Computed values

monoclinic (P21/c) Hf0.5Zr0.5O2 with Ga on 6.25% of the cation sites and Ta on 6.25% of the cation sites, stress-free, one quasi-random Hf14Zr14Ga2Ta2O64 cell
functional: HSE06 on r2SCAN+rVV10 geometries
remark: not checked against measurements
ΔE relative to the polar Pca2_1 phase: -63.2 meV per formula unit

hydrogen-terminated Si(001)-2×1 surface, reaction SnCl2(g) + H* → SnHCl2* (insertion in a surface bond) at a surface Ge atom next to Ge, 2.36 nm² cell
functional: r2SCAN+rVV10
TS bond length of the new Sn-Ge bond: 2.74 Å
TS bond length of the new Sn-H bond: 1.89 Å
TS bond length of the scissile Ge-H bond: 2.12 Å
lower bound on the magnitude of the unstable-mode frequency at the transition state: 253 cm⁻¹

amorphous InGaZnO4 with 6.9 OH per nm², reaction O-AlCl2* + H2O → O-AlCl(OH)* + HCl (co-reactant's ligand exchange; following O-H* + AlCl3 → O-AlCl2* + HCl; the grafted Al is bonded to one O and one OH of the surface), 1.16 nm² cell
functional: ωB97M-V//r2SCAN+rVV10
remark: not checked against measurements; one patch of a glass that a learned potential made
energy of adsorption before reaction, with negative values for bound states: -0.94 eV
reaction energy ΔE, separated reactants → separated products: 0.39 eV
energy change from the separated reactants to the separated products, at the energetically preferred site found: 0.25 eV
E(adsorbed products) − E(separated reactants), before desorption: -0.03 eV
desorption energy of the gaseous product: 0.42 eV

transition structure for VH(SiH<sub>3</sub>O)Cl<sub>3</sub> formation by gas-phase addition of SiH<sub>4</sub> to VOCl<sub>3</sub>, singlet path
functional: ωB97X-D3(BJ)
Si-H distance (breaking bond): 1.83 Å
Mayer bond order for the Si-H bond being cleaved: 0.29
d(V–H) of the forming bond: 1.64 Å
Mayer bond order of the forming V-H bond: 0.63
d(Si–O) of the forming bond: 1.95 Å
Mayer bond order of the forming Si-O bond: 0.55

fully OH-covered 4H-SiC(0001) with one OH on each top Si site, reaction O-H* + MoF6 → O-MoF5* + HF, 0.98 nm² cell
functional: r2SCAN+rVV10
remark: this method missed its lab check on barriers; a higher saddle may lie on the way; an electron probably moves on adsorption; on the hexagonally stacked one of this polytype's two terraces
energy barrier with respect to the adsorbed state: 0.20 eV

first intermediate in the aqueous cleavage of the Zn-O bond of Zn(OH)(H2O)2-OSn(OH)3 (a cluster model of an oxide of In, Ga, Zn or Sn, such as IGZO or ITO) by HF2⁻, 3 further explicit waters, etchant at 1 mol/L, a path on which the metal first binds the new group; at this point: with the bond whole and a new group other than water on the metal
functional: B3LYP-D4/C-PCM
distance between the central Zn and the leaving O: 1.967 Å
new-bond length d(Zn–F): 1.901 Å
angle of the new bond relative to the bond to the leaving group: 116 degrees

aqueous conversion of [Mn(H3SiO4)(H2O)5]⁺ (octahedral, sextet, ligand bound by 1 O, protonated at O ×3) to [Mn(H3SiO4)(H2O)4]⁺ (trigonal bipyramidal, sextet, ligand bound by 1 O, protonated at O ×3), balanced by liquid water; ligand, in any protonation state: silicate
functional: ωB97M-V/SMD//B3LYP-D4 with no outer waters
remark: not checked against measurements
standard free energy change ΔG° at 25 °C: 5.8 kJ/mol

Al/Ni-terminated NiAl(110) with adsorbed Al(C<sub>2</sub>H<sub>5</sub>)
functional: RPBE//rev-vdW-DF2
remark: the same calculation in rev-vdW-DF2 missed its lab check
energy of formation from Al(s), CH<sub>4</sub>(g) and H<sub>2</sub>(g): 0.90 eV

amorphous InGaZnO_x (In/Ga/Zn molar ratio 5/1/3), In atom (neighbours O at 2.05, 2.11, 2.13, 2.14 and 2.28 Å; nearest metal Zn at 3.13 Å), defect-free, quenched sample 3
functional: HSE06 ΔSCF on r2SCAN geometries
remark: not checked against measurements; a learned potential made the glass
ΔE<sub>B</sub>(In 3d) with respect to the pristine-film In average: -0.17 eV

a-Al<sub>2</sub>O<sub>3</sub>/a-InGaZnO<sub>4</sub> interface with a nearby oxygen vacancy, 6.4 Å into the amorphous InGaZnO4 from interface 1, total charge 0, reaction: the O vacancy + H2 → 2 H on its cations
functional: RPBE
remark: one path at one site in one model; an end point may not be fully relaxed; more than one step, with one saddle converged; not checked against measurements
forward barrier height: 1.50 eV

Cu<sub>3</sub>Au (Pm-3m, no. 221), slip by 1/2[1-10] on (111), between atomic planes 2.19 Å apart, under 2% compressive biaxial strain in the plane
functional: RPBE on r2SCAN geometries
remark: not checked against measurements
unstable stacking-fault energy, also relaxed sideways: 216 mJ/m²

second intermediate in the aqueous cleavage of the Si-O bond of Si(OH)3-OZr(OH)3 (a cluster model of a silicate of Zr) by HF with H3O⁺, 3 further explicit waters, etchant at 1 mol/L, its parts already together, associative path; at this point: adduct
functional: B3LYP-D4/C-PCM
distance between the central Si and the leaving O: 1.805 Å
new-bond length d(Si–F): 1.712 Å
angle of the new bond relative to the bond to the leaving group: 179 degrees

α-cristobalite SiO<sub>2</sub>(101) slab terminated by 2.4 Me3SiO and 2.4 OH groups per nm² of surface, Cl atom (bonded to Si of the surface) of reacted BCl3 (split into CH3BCl2 (with CH3 from the slab, with no bond to the surface) and Cl (on Si)), coverage 0.61 per nm²
functional: r2SCAN+rVV10
remark: one of several forms of this termination; other products may be lower
Cl–Si bond length to the surface: 2.08 Å
perpendicular height above the outermost heavy atom of the adsorbate-free substrate: -0.7 Å

clean Rh(111) surface, surface Rh atom (bonded to 9 Rh, and to C and Al of the adsorbate; 0.2 Å above the adsorbate-free surface's top heavy atom) beside reacted AlHMe2 (split into C2H6Al (on Rh) and H (on Rh)), coverage 1.01 per nm²
functional: PBEsol ΔSCF on r2SCAN+rVV10 geometries
remark: its lab check passed, but had no case like this; other products may be lower
BE(Rh 3d5/2) relative to the Fermi edge with single-line experimental calibration: 307.13 eV
Rh 3d5/2 binding energy shift relative to the substrate peak: -0.09 eV

tungsten (W) (Im-3m, no. 229), in uniaxial strain normal to (110), lateral lattice held
functional: GGA-PBEsol
remark: not checked against measurements; in r2SCAN an instability sets in before the peak
theoretical strength σ<sub>th</sub> without Poisson contraction (uniaxial strain, first Cauchy stress peak): 55.6 GPa
engineering strain corresponding to the ideal tensile strength: 27 %

reaction Co(acac)2(g) + 2 SiH3Cl(g) → CoSi2(s) + 2 CH3CCH(g) + 2 HCHO(g) + 2 CO(g) + 3 H2(g) + 2 HCl(g), acac: acetylacetonate
functional: RPBE//rev-vdW-DF2
remark: this method missed its lab check, putting depositions too far uphill
ΔE<sub>el</sub> for the reaction: 7.17 eV
Gibbs free energy change at 200 °C for gaseous reactants and products each at 1 bar: 0.78 eV
Gibbs free energy change at 300 °C for gaseous reactants and products each at 1 bar: -0.38 eV
Gibbs free energy change at 400 °C for gaseous reactants and products each at 1 bar: -1.54 eV

H<sub>2</sub>O on hydroxylated bixbyite Y<sub>2</sub>O<sub>3</sub>(111) with 3.1 bridging OH per nm², coverage 0.52 per nm², intact
functional: RPA@PBEsol//r2SCAN+rVV10
remark: not checked against measurements; at best metastable, as a reacted form is lower in r2SCAN+rVV10; a bond of the surface opens
ΔE<sub>ads</sub> (negative means binding): -0.92 eV

breakdown of CHNH already adsorbed on ruthenium (10-15) into CH* and NH*
functional: harmonic transition-state theory on r2SCAN+rVV10//rev-vdW-DF2
remark: the same calculation in rev-vdW-DF2 missed its lab check on barriers
log10 of the forward rate constant in s⁻¹ at 200 °C: 4.1
log10 of the forward rate constant in s⁻¹ at 300 °C: 5.7
log10 of the forward rate constant in s⁻¹ at 400 °C: 6.9
log10 of the site-normalized backward rate constant in s⁻¹ at unit coverages, 300 °C: -0.2

anatase-type TiO<sub>2</sub> doped with 2 Ti-site P and 2 O-site N per 8 formula units, lowest arrangement found, stress-free, space group P21
functional: HSE06 on r2SCAN+rVV10 geometries
remark: not checked against measurements
calculated energy band gap: 3.30 eV

ordered Ge<sub>0.25</sub>Si<sub>0.75</sub> (P-4m2, no. 115), Rh<sub>Ge</sub>, an ordered alloy
functional: HSE
nearest-neighbour Rh–Si distance, charge state 0: 2.30 Å
displacement of Rh from the lattice site in charge state 0: 0.07 Å
nearest-neighbour Rh–Si distance, charge state -1: 2.29 Å
displacement of Rh from the lattice site in charge state -1: 0.09 Å

[Ru(C<sub>4</sub>H<sub>3</sub>O<sub>4</sub>)(OH)(H<sub>2</sub>O)<sub>4</sub>]+ in aqueous media, octahedral, doublet, ligand bound by 1 carboxyl O, protonated at carboxyl O; ligand, in any protonation state: maleate
functional: ωB97M-V/SMD//B3LYP-D4 with no outer waters
IAO charge on Ru: 1.34 e
intrinsic atomic orbital charge on the maleate ligand: -0.53 e
IAO charge per coordinated H2O (avg.): 0.16 e
intrinsic atomic orbital (IAO) charge of the hydroxo ligand: -0.47 e
most positive H atomic charge (IAO): 0.448 e
N<sub>α</sub> − N<sub>β</sub> on Ru: 0.85

Si(001)-(2×1):H surface, band of the Si-H stretch of SiH2 bonded to two Si (4 modes per cell) at the reacting site before the step H* + H* → H2(g) (with both atoms from the first of two neighbouring top atoms that aren't dimerised (SiH-H and SiH-H); each site atom also has an outer H), 2.4 nm² cell
functional: r2SCAN+rVV10
lower end of the band's harmonic frequency range: 2160 cm⁻¹
harmonic wave number of the uppermost mode in the band: 2207 cm⁻¹
band position in the harmonic approximation with the electric vector perpendicular to the surface: 2189 cm⁻¹
ν̃_harm for in-plane polarised light: 2169 cm⁻¹

free pair of neutral boron and bismuth atoms, lowest electronic state found, relative to the separate atoms
functional: scalar-relativistic PBE0
remark: not checked against measurements
pair potential V(r) at r = 0.2 Å: 6616.4 eV
pair potential V(r) at r = 0.25 Å: 4131.9 eV
pair potential V(r) at r = 0.3 Å: 2728.3 eV
pair potential V(r) at r = 0.35 Å: 1859.7 eV
pair potential V(r) at r = 0.4 Å: 1311.0 eV
pair potential V(r) at r = 0.45 Å: 953.5 eV

oxidative addition reaction RhH(CO)<sub>3</sub> + SiH<sub>2</sub>Cl<sub>2</sub> → RhH(SiH<sub>2</sub>Cl)Cl(CO)<sub>3</sub> in the gas phase
functional: PBE0-D3(BJ)//ωB97X-D3(BJ)
remark: the same calculation in ωB97M-V missed its lab check on activation energies
Δ‡H at 298 K (singlet PES, referenced to separated reactants): 55.6 kJ/mol